First-principles data

NbTi3Si4 (Pmmm) by PET-OMAD-S (machine-learned potential) → Hill-averaged shear modulus G_H 50.37 GPa, Young's modulus (Voigt–Reuss–Hill average) 134.8 GPa
TiHf₃C₃N (R3m) by MACE-MPA-0 (machine-learned potential) → Hill-averaged shear modulus G_H 188.4 GPa, Young's modulus (Voigt–Reuss–Hill average) 458.7 GPa, elastic stiffness c11 535.0 GPa, elastic stiffness c12 147.5 GPa, elastic stiffness c13 139.5 GPa, elastic stiffness c33 510.5 GPa
SrPbO3 (Pm-3m) by LAK → Hill-averaged shear modulus G_H 67.12 GPa, Young's modulus (Voigt–Reuss–Hill average) 170.0 GPa, elastic stiffness c11 257.5 GPa, elastic stiffness c12 53.35 GPa, elastic stiffness c44 50.38 GPa, polycrystalline Poisson's ratio ν (Hill average) 0.267
LiC (I41/acd) by DFT (PBEsol) → Hill-averaged shear modulus G_H 26.73 GPa, Young's modulus (Voigt–Reuss–Hill average) 66.49 GPa, elastic stiffness c11 76.20 GPa, elastic stiffness c12 48.02 GPa, elastic stiffness c13 16.27 GPa
ordered In₀.₅Ga₀.₅Te (R3m) by PET-MAD-S 1.6+D3(BJ) (machine-learned potential) → Hill-averaged shear modulus G_H 14.85 GPa, Young's modulus (Voigt–Reuss–Hill average) 37.13 GPa, elastic stiffness c11 64.75 GPa, elastic stiffness c12 19.31 GPa, elastic stiffness c13 11.19 GPa, elastic stiffness c33 29.45 GPa
InTe (P-6m2) by PBE+D3(BJ) → Hill-averaged shear modulus G_H 13.36 GPa, Young's modulus (Voigt–Reuss–Hill average) 33.67 GPa, elastic stiffness c11 49.56 GPa, elastic stiffness c12 17.19 GPa, elastic stiffness c13 12.60 GPa
Al4PAs2Sb (P3m1) by DFT (PBE) → Hill-averaged shear modulus G_H 36.49 GPa, Young's modulus (Voigt–Reuss–Hill average) 92.00 GPa, elastic stiffness c11 117.1 GPa, elastic stiffness c12 41.74 GPa, elastic stiffness c13 30.63 GPa
Li₂AuPtCd₄ (R3m) by PET-OMAD-S (machine-learned potential) → Hill-averaged shear modulus G_H 18.16 GPa, Young's modulus (Voigt–Reuss–Hill average) 50.03 GPa, elastic stiffness c11 125.7 GPa, elastic stiffness c12 54.56 GPa, elastic stiffness c13 26.97 GPa, elastic stiffness c33 142.9 GPa